Computed values

- bare monoclinic ZrO2(-111), N atom (bonded to 2 C and Zr, and to Zr of the surface; one of 3 alike) of intact adsorbed ZrCp(NMe2)3, coverage 0.75 per nm²: r2SCAN on r2SCAN+rVV10 geometries net Bader charge of the nitrogen atom in the ground state -1.28 e, N Bader charge (core-hole state, incl. hole charge) -1.21 e, change in adsorbate Bader electron population from the ground state to the core-hole state (overestimates electron transfer) 0.20, highest minus lowest initial-state N 1s core-level shift (CLS) among like atoms 0.38 eV
- bare Cu(100) substrate, ordered monolayer of the phosphonic acid C6H2F5O3P (R-PO(OH)2 → RPO3H* + ½ H2, R = pentafluorophenyl): rev-vdW-DF2 (remark: not checked against measurements; a small difference, which magnifies errors) ΔE per added molecule (2.63 → 3.16 molecules/nm², ΔE < 0 favorable) -2.6 eV, ΔE per added molecule (3.16 → 3.94 molecules/nm², ΔE < 0 favorable) -2.5 eV
- MoOF4 adsorbed on Mo(110) precovered with 10.7 CO per nm², 1.12 nm² cell: rev-vdW-DF2 (remark: a rough estimate, and no saddle; the path's top lies elsewhere) molecular penetration barrier of the covering layer, gas-phase reference 0.42 eV
- wet-etch step in which aqueous F⁻ breaks the Sn-N bond of Sn(OH)₃-NHSn(OH)₃ (a surface cluster model of surface-oxidized tin nitride), 3 further explicit waters, etchant at 1 mol/L, a path on which the metal first binds the new group: ωB97M-V/SMD//B3LYP-D4 (remark: this method missed its lab check; the metal has fewer neighbors than in many solids, so may react far more easily than its film; the metal may hold too few waters; ωB97M-V's barriers on metals are below measured ones; forms with a further bridge, which can be much lower, were left out) contribution of the gas-phase electronic energy to Δ‡G at T = 25 °C 56.1 kJ/mol, ΔΔG‡_solv (continuum model, 25 °C) 10.2 kJ/mol, contribution of the zero-point energy change to the free energy of activation at 25 °C -1.7 kJ/mol, ΔG‡ − ΔH‡ at 25 °C (entropic term, −TΔS‡) 1.9 kJ/mol
- H interstitial near the SiO₂/GaN(11̄00) interface, 5.3 Å into the GaN from interface 1, bonded to 1 N at charge +1, bonded to 3 Ga at charge -1: HISS (remark: one site in one model; its depth differs with its charge; the same calculation in HSE06 missed its lab check) (+1/-1) charge transition level above the VBM of GaN 3.25 eV
- α-quartz SiO2 [P3221], Hf on Si's site next to interstitial Li, charge 0, spin 1/2, about C2 symmetry, nucleus: O with 1 Si at 1.59 Å, 1 Li at 1.82 Å and 1 Hf at 2.04 Å, 2.04 Å from the atom with the most spin, mean of 2 alike: PBEsol on HSE06 geometries (remark: this charge is never the stable one) isotropic ¹⁷O hyperfine constant A_iso -30.5 MHz, ¹⁷O dipolar hyperfine coupling T (A∥ = a_iso + 2T) -3.75 MHz, ¹⁷O C_Q -2.75 MHz, net spin within the atom's Voronoi cell 0.062 electrons
- adsorbate-free Al(111), surface Al atom (bonded to 8 Al, and to O of the adsorbate; level with the adsorbate-free surface's top heavy atom; one of 2 alike) beside reacted dicobalt hexacarbonyl tert-butylacetylene (rearranged), coverage 0.91 per nm²: r2SCAN ΔSCF on r2SCAN+rVV10 geometries (remark: its lab check passed, but had no case like this; other products may be lower) Al 2p3/2 binding energy (referenced to the Fermi level, calibrated to one measured line) 73.09 eV, Al 2p3/2 binding energy shift relative to the substrate peak 0.44 eV, ΔBE_initial(Al 2p3/2) vs. substrate peak 0.35 eV, Al 2p3/2 core-level shift from the substrate line (final-state part only) 0.09 eV
- one excess Mo atom in hydrogenated a-SiCN at 21 at.% H, charge 0, mean over cells' lowest sites: HSE06 on r2SCAN geometries (remark: not checked against measurements; the glass is a bond-switching model; the guest binds to a flaw of the glass in some cells; the glass settled further in some cells) insertion energy relative to an isolated Mo atom -4.91 eV
- antipolar orthorhombic (Pbca) HfO₂ with Sr on 6.25% of the cation sites and compensating vacancies on 3.12% of the O sites, the dopants filling adjacent cation planes in turn normal to the polar phase's c axis, stress-free, Hf30Sr2O62 cell: DFT (PBEsol) (remark: not checked against measurements) E − E_Pca2_1 -8.2 meV per formula unit
- a-In-Zn-O (cation ratio In:Zn = 1:5), Zn atom (bonded to 4 O at 1.94 to 2.13 Å), defect-free, quenched sample 5: LAK on r2SCAN geometries (remark: such values missed their lab check; a learned potential made the glass) C_Q (e²qQ/h) of ⁶⁷Zn 27.1 MHz
- amorphous In-Ga-Zn-O (In:Ga:Zn = 3:2:1), Ga atom (neighbours O at 1.80, 1.82, 1.88 and 1.95 Å; nearest metal In at 2.98 Å; 2.46 Å from the defect) at interstitial H (charge +1; as a hydroxyl; nearest metals Ga at 2.5 Å, In at 2.6 Å, In at 2.7 Å, In at 2.8 Å and In at 2.8 Å): r2SCAN ΔSCF (remark: not checked against measurements; a learned potential made the glass; without the cell's charged background, about 0.2 eV higher per unit of positive charge) gallium 2p core-level binding energy minus its mean value in the film without defects 0.36 eV
- adsorbate-free Co(0001), O atom (bonded to H and O, and to Co of the surface) of intact adsorbed H2O2, coverage 1.19 per nm²: PBEsol ΔSCF on r2SCAN+rVV10 geometries (remark: at best metastable, as a reacted form is lower) O 1s binding energy (referenced to the Fermi level, calibrated to one measured line) 532.90 eV
- Pt-for-Mo substitution in amorphous Mo₂C, mean over sites: r2SCAN meta-GGA (remark: not checked against measurements; a learned potential made the glass; sites were chosen for an easy hop of the host's atom) activation barrier for a jump into an adjacent vacant Mo site 0.74 eV
- C [Fd-3m], B on C's site next to Sn on C's site, in its lowest form at each charge: HSE06 hybrid DFT (remark: the pair may not be bound) change in charged-state formation energy at E_F = VBM, q = -1, hydrostatic ΔV/V = -1.5% 804 meV, change in charged-state formation energy at E_F = VBM, q = -1, hydrostatic ΔV/V = +1.5% -787 meV, formation energy relative to the unstrained crystal at -2% biaxial strain in the (001) plane, most stable orientation, defect charge -1, Fermi energy at the valence band edge 1754 meV, formation energy relative to the unstrained crystal at +2% biaxial strain in the (001) plane, most stable orientation, defect charge -1, Fermi energy at the valence band edge -2086 meV, ΔE_form (-1% strain, uniaxial stress ∥ [110], q = -1, E_F at VBM, most stable orientation) 408 meV, ΔE_form (+1% strain, uniaxial stress ∥ [110], q = -1, E_F at VBM, most stable orientation) -525 meV
- a-Ga-Zn-O (cation ratio Ga:Zn = 1:1), O atom (bonded to 3 Ga at 1.85 to 1.98 Å), defect-free, quenched sample 5: r2SCAN with semicore states (remark: such values missed their lab check; a learned potential made the glass) ¹⁷O QCC (C_Q) 5.34 MHz
- polar orthorhombic (Pca21) ZrO2 with Ce on 6.25% of the cation sites, (001) film at +2% biaxial strain, one quasi-random Zr30Ce2O64 cell, uniform polarization reversal through the tetragonal structure: r2SCAN meta-GGA (remark: not checked against measurements; the tetragonal structure is no minimum here, so the path may pass by others) energy difference between the reversed and initial states at fixed dopant positions 2.7 meV per formula unit, c-axis spontaneous polarization, half the polarization change on switching 40.0 μC cm⁻²
- a free-standing (111) film of 6 cation layers cut from polar orthorhombic (Pca21) ZrO2, polar axis c, 1×2 cell, with 2 × (OH⁻ added on the positive face and H⁺ added on the negative face), doped with 2 Al for Zr and 1 O vacancy per 92 Å² cell, dopants in the outermost cation layer at the polarization's negative face: r2SCAN+rVV10 (remark: this method missed its lab check; includes a lasting rearrangement of the host) energy change on moving Al from the slab center to the given site (negative if downhill) -1.133 eV per Al
- reaction [La(C₄H₅O₆)(H₂O)₇]²⁺ ⇌ [La(C₄H₄O₆)(H₂O)₇]⁺ + H⁺ in aqueous solution, ligand, in any protonation state: L-tartrate: PBE0-D3(BJ)/SMD//B3LYP-D4 with no outer waters and a literature proton hydration energy (remark: the same calculation in ωB97M-V/SMD missed its lab check; the method's mean absolute error on like measurements is 4.1 log units) pKa (25 °C) 1.4
- atomic H adsorbed on Si-terminated CoSi2(111) precovered with 6.1 Si per nm², 1.49 nm² cell: optB88-vdW//rev-vdW-DF2 (remark: the same calculation in rev-vdW-DF2 missed its lab check on clean surfaces; the surface itself rearranges; the clean surface's cell may differ in width) ΔE_ads relative to the clean surface (positive = weaker adsorption) -0.24 eV
- shorted metal-ferroelectric-metal structure of Pca2_1 Hf₀.₅Zr₀.₅O₂(001) with N-terminated HfN(111) as top and bottom electrodes, 8 cation planes thick, ordered alloy, rock-salt HfN strained to fit the film, abrupt single-domain model, polarization counted from cubic fluorite: spin-polarized r2SCAN+rVV10 on geometries relaxed without spin (remark: the same calculation in r2SCAN+rVV10 missed its lab check; the electrode is strained by up to 5.3%; an electrode reconstructed; sensitive to spin; includes any change in the interface's bonding) change in electron Schottky barrier height on polarization reversal (P away from minus toward the electrode) 0.68 eV
- W_Al at the Al-terminated θ-CuAl₂(001)/O-terminated α-quartz SiO₂(0001) coincidence interface, substituting on the most open Al site, one solute atom per 1.08 nm², matched at 3:5 surface cells, rotated by 15°, SiO2 strained by 3.5% and -0.4%: r2SCAN meta-GGA (remark: not checked against measurements; an idealized interface, with no sites tried inside the SiO2; the partner has distorted) impurity segregation energy with respect to a substitutional lattice site in bulk CuAl₂ (negative if bound) 0.55 eV
- a-In-Ga-O (cation ratio In:Ga = 3:1), O atom (bonded to 2 In and 1 Ga; 3.75 Å from the defect) at interstitial H (charge -1; as H on metal; nearest metals Ga at 1.6 Å, Ga at 2.9 Å, In at 2.9 Å, In at 3.0 Å and Ga at 3.2 Å): HSE06 on r2SCAN geometries (remark: such values missed their lab check; a learned potential made the glass; usually not the lowest form at this charge) ¹⁷O QCC (C_Q) 5.80 MHz
- beta-gallium(III) oxide [C2/m, no. 12], pair made of Li on the Ga site and N on the O site, charge 0, spin 1/2, on the O site with 3 Ga at a mean 1.91 Å and the Ga site with 6 O at a mean 2.00 Å, about C1 symmetry, nucleus: Ga with 3 O at 1.80 to 1.85 Å and 1 N at 1.94 Å, 1.94 Å from the atom with the most spin: HSE06 hybrid DFT e²qQ/h for ⁶⁹Ga -23.3 MHz, electric field gradient asymmetry parameter 0.84, net spin within the atom's Voronoi cell -0.001 electrons, s-orbital spin population in the atom's PAW sphere -0.005 electrons, spin-up minus spin-down p occupation in the atom's PAW sphere -0.007 electrons, d-orbital spin population in the atom's PAW sphere 0.007 electrons
- Si–O bond-breaking reaction of H₃PO₄ with the tin silicate cluster SiF₃-OSn(OH)₃ in water, 3 further explicit waters, etchant at 1 mol/L, associative path: LC-ωPBE-D3(BJ)/SMD//B3LYP-D4 (remark: this method missed its lab check; includes the metal's uptake of water; the metal may hold too few waters; forms with a further bridge, which can be much lower, were left out) free energy of the pre-reaction complex with respect to the isolated reactants at 25 °C -49.7 kJ/mol, free energy of the Si–O bond-forming transition state TS1 relative to the isolated reactants at 25 °C -14.0 kJ/mol, ΔG(INT1, adduct) at 25 °C relative to separated reactants -48.2 kJ/mol, free energy of the second transition state (2 hydrogen transfers) with respect to the isolated reactants at 25 °C -19.0 kJ/mol, second-intermediate free energy referenced to the free reactants (adduct, 25 °C) -30.4 kJ/mol, Gibbs energy of the third activated complex (Si-O bond forming) minus the summed Gibbs energies of the individual reactants at 25 °C -19.5 kJ/mol